First-principles data

Q: What does r2SCAN + SOC give for Na2LiGaP2 (Cmce)?
A: The SOC-induced valence-band spin splitting is 0.00 meV, the spin-splitting coefficient α_VB is 0.00 eV Å, the CB spin splitting is 0.00 meV and the k-linear conduction-band spin-splitting coefficient is 0.00 eV Å.